Simulation summary

Formula; Symmetry; Functional; Result
MgAlF₅; C2/c; DFT (r2SCAN); "conduction-band density-of-states effective mass 0.55 m₀; effective density of states at the conduction band edge at 300 K 1e+19 cm^-3; energy separation to the next conduction band 3.67 eV; effective mass (holes) 4.1 m₀; density-of-states mass md* for holes 4.4 m₀; effective valence band density of states (300 K) 2.3e+20 cm^-3"
Na₂PtSe₂; Cmc2₁; DFT (r2SCAN); "conduction-band density-of-states effective mass 1.9 m₀; effective density of states at the conduction band edge at 300 K 6.3e+19 cm^-3; energy separation to the next conduction band 0.29 eV; effective mass (holes) 1.6 m₀; density-of-states mass md* for holes 1.8 m₀; effective valence band density of states (300 K) 6.3e+19 cm^-3"
RbLiMg(BH₄)₄; Aea2; DFT (r2SCAN); "conduction-band density-of-states effective mass 1.3 m₀; effective density of states at the conduction band edge at 300 K 3.7e+19 cm^-3; energy separation to the next conduction band 0.32 eV; effective mass (holes) 5.9 m₀; density-of-states mass md* for holes 5.2 m₀; effective valence band density of states (300 K) 3e+20 cm^-3"
KMnSn2Cl8; P-1; r2SCAN+U+rVV10; "conduction-band density-of-states effective mass 1.8 m₀; effective density of states at the conduction band edge at 300 K 5.9e+19 cm^-3; energy offset of the next same-spin conduction band 2.91 eV; energy of the opposite-spin conduction band minimum above the CBM 2.34 eV; effective mass (holes) 1.6 m₀; density-of-states mass md* for holes 1.7 m₀"
Rb3Ce2BiSe6; C2/m; r2SCAN+rVV10; "conduction-band density-of-states effective mass 21 m₀; effective density of states at the conduction band edge at 300 K 2.4e+21 cm^-3; energy offset of the next same-spin conduction band 0.00 eV; density-of-states mass md* for holes 32 m₀; effective valence band density of states (300 K) 4.6e+21 cm^-3; ΔE to next VB (same spin) 1.55 eV"
K₂LiAgSe₂; Ibam; r2SCAN+rVV10; "conduction-band density-of-states effective mass 0.25 m₀; effective density of states at the conduction band edge at 300 K 3.2e+18 cm^-3; energy separation to the next conduction band 1.34 eV; effective mass (holes) 1.1 m₀; density-of-states mass md* for holes 2.4 m₀; effective valence band density of states (300 K) 9.2e+19 cm^-3"
LiSnF₅; C2/c; DFT (r2SCAN); "conduction-band density-of-states effective mass 0.83 m₀; effective density of states at the conduction band edge at 300 K 1.9e+19 cm^-3; energy separation to the next conduction band 2.12 eV; effective mass (holes) 15 m₀; density-of-states mass md* for holes 12 m₀; effective valence band density of states (300 K) 1.1e+21 cm^-3"
Na₂CdThS₄; P2/m; DFT (r2SCAN); "conduction-band density-of-states effective mass 1.3 m₀; effective density of states at the conduction band edge at 300 K 3.7e+19 cm^-3; energy separation to the next conduction band 0.23 eV; effective mass (holes) 1.1 m₀; density-of-states mass md* for holes 1.6 m₀; effective valence band density of states (300 K) 5.1e+19 cm^-3"
Gd₂Ge₂O₇; P1; DFT (r2SCAN); "conduction-band density-of-states effective mass 1.3 m₀; effective density of states at the conduction band edge at 300 K 3.8e+19 cm^-3; energy offset of the next same-spin conduction band 0.04 eV; energy of the opposite-spin conduction band minimum above the CBM 0.01 eV; effective mass (holes) 7.4 m₀; density-of-states mass md* for holes 6.1 m₀"
Zr2Ni2InBi; I-42d; DFT (r2SCAN); "conduction-band density-of-states effective mass 1.6 m₀; effective density of states at the conduction band edge at 300 K 5.1e+19 cm^-3; energy separation to the next conduction band 0.00 eV; effective mass (holes) 1.0 m₀; density-of-states mass md* for holes 3.1 m₀; effective valence band density of states (300 K) 1.4e+20 cm^-3"
Cs3As2Br9; P-3m1; r2SCAN+rVV10; "conduction-band density-of-states effective mass 0.42 m₀; effective density of states at the conduction band edge at 300 K 6.9e+18 cm^-3; energy separation to the next conduction band 0.62 eV; effective mass (holes) 1.1 m₀; density-of-states mass md* for holes 2.6 m₀; effective valence band density of states (300 K) 1.1e+20 cm^-3"
C16H17AlBrNS; P-1; r2SCAN+rVV10; "conduction-band density-of-states effective mass 6.1 m₀; effective density of states at the conduction band edge at 300 K 3.8e+20 cm^-3; energy separation to the next conduction band 0.03 eV; effective mass (holes) 47 m₀; density-of-states mass md* for holes 17 m₀; effective valence band density of states (300 K) 1.7e+21 cm^-3"
TlScTe₂; P6₃/mmc; r2SCAN+rVV10; "conduction-band density-of-states effective mass 2.7 m₀; effective density of states at the conduction band edge at 300 K 1.1e+20 cm^-3; energy separation to the next conduction band 0.00 eV; effective mass (holes) 0.21 m₀; density-of-states mass md* for holes 0.22 m₀; effective valence band density of states (300 K) 2.7e+18 cm^-3"
SrNiRuO₆; C2; r2SCAN+U; "conduction-band density-of-states effective mass 6.1 m₀; effective density of states at the conduction band edge at 300 K 3.7e+20 cm^-3; energy offset of the next same-spin conduction band 0.95 eV; energy of the opposite-spin conduction band minimum above the CBM 0.42 eV; effective mass (holes) 4.0 m₀; density-of-states mass md* for holes 4.6 m₀"
Mg(H₂SO₄)₂(HSO₄)₂; P2₁/c; r2SCAN+rVV10; "conduction-band density-of-states effective mass 0.55 m₀; effective density of states at the conduction band edge at 300 K 1e+19 cm^-3; energy separation to the next conduction band 0.53 eV; effective mass (holes) 13 m₀; density-of-states mass md* for holes 13 m₀; effective valence band density of states (300 K) 1.2e+21 cm^-3"
ordered Sr₀.₅Ca₁.₅Sn; Pmc2₁; DFT (r2SCAN); "conduction-band density-of-states effective mass 0.38 m₀; effective density of states at the conduction band edge at 300 K 5.9e+18 cm^-3; energy separation to the next conduction band 0.08 eV; effective mass (holes) 0.49 m₀; density-of-states mass md* for holes 0.84 m₀; effective valence band density of states (300 K) 1.9e+19 cm^-3"
RbNdCr₂O₈; P3̄m1; DFT (r2SCAN); "conduction-band density-of-states effective mass 3.6 m₀; effective density of states at the conduction band edge at 300 K 1.7e+20 cm^-3; energy separation to the next conduction band 0.00 eV; effective mass (holes) 4.3 m₀; density-of-states mass md* for holes 6.6 m₀; effective valence band density of states (300 K) 4.3e+20 cm^-3"
EuAsO₂Cl; P2₁/m; DFT (r2SCAN); "conduction-band density-of-states effective mass 2.1 m₀; effective density of states at the conduction band edge at 300 K 7.6e+19 cm^-3; energy offset of the next same-spin conduction band 0.28 eV; energy of the opposite-spin conduction band minimum above the CBM 0.07 eV; density-of-states mass md* for holes 30 m₀; effective valence band density of states (300 K) 4.1e+21 cm^-3"
Rb₂UOCl₅; I4mm; r2SCAN+U; "conduction-band density-of-states effective mass 14 m₀; effective density of states at the conduction band edge at 300 K 1.3e+21 cm^-3; energy offset of the next same-spin conduction band 0.00 eV; energy of the opposite-spin conduction band minimum above the CBM 0.53 eV; density-of-states mass md* for holes 26 m₀; effective valence band density of states (300 K) 3.3e+21 cm^-3"
Rb₂AsH; Cmcm; r2SCAN+rVV10; "conduction-band density-of-states effective mass 0.30 m₀; effective density of states at the conduction band edge at 300 K 4.2e+18 cm^-3; energy separation to the next conduction band 0.70 eV; effective mass (holes) 2.9 m₀; density-of-states mass md* for holes 5.8 m₀; effective valence band density of states (300 K) 3.5e+20 cm^-3"
LuTeI; P3m1; r2SCAN+rVV10; "conduction-band density-of-states effective mass 2.4 m₀; effective density of states at the conduction band edge at 300 K 9.2e+19 cm^-3; energy separation to the next conduction band 1.84 eV; effective mass (holes) 1.2 m₀; density-of-states mass md* for holes 2.7 m₀; effective valence band density of states (300 K) 1.1e+20 cm^-3"
Ba3GdRu2O9; P63/mmc; DFT (r2SCAN); "conduction-band density-of-states effective mass 2.4 m₀; effective density of states at the conduction band edge at 300 K 9.6e+19 cm^-3; energy offset of the next same-spin conduction band 0.08 eV; effective mass (holes) 10 m₀; density-of-states mass md* for holes 8.1 m₀; effective valence band density of states (300 K) 5.8e+20 cm^-3"
Bi2SnS4; Pnma; r2SCAN+rVV10; "conduction-band density-of-states effective mass 0.43 m₀; effective density of states at the conduction band edge at 300 K 7.1e+18 cm^-3; energy separation to the next conduction band 0.00 eV; effective mass (holes) 0.55 m₀; density-of-states mass md* for holes 1.3 m₀; effective valence band density of states (300 K) 3.7e+19 cm^-3"
Ca₂LaPaBi₄; P2/m; r2SCAN+rVV10; "conduction-band density-of-states effective mass 3.4 m₀; effective density of states at the conduction band edge at 300 K 1.6e+20 cm^-3; energy separation to the next conduction band 0.00 eV; effective mass (holes) 0.52 m₀; density-of-states mass md* for holes 1.1 m₀; effective valence band density of states (300 K) 2.8e+19 cm^-3"